{"compound": "Ag2Ga2Te3S", "space_group": "C2", "system": "(30-1) surface", "method": "r²SCAN+rVV10", "surface energy [J m-2]": 0.46}
{"compound": "Sn3GeO8", "space_group": "Immm", "system": "interstitial H", "method": "a hydrogen-like model (on r²SCAN's band mass)", "remark": "a hydrogen-like estimate", "donor level below the CBM [eV]": 0.02, "energy separation between the deepest defect level and the nearest band edge [eV]": 0.02}
{"compound": "Na8Tl7Ni8GaF48", "space_group": "P312", "system": "(10-11) surface", "method": "DFT-r2SCAN", "surface energy [J m-2]": 0.47}
{"compound": "Ca1 O1(100)", "system": "against: CdTe", "method": "r²SCAN+rVV10", "VBM depth below vacuum (semi-local functional) [eV]": 4.42, "semilocal EA [eV]": 0.26, "experimental value": "Ca1 O1 (Fm-3m): electron affinity 0.8 eV (approximate)"}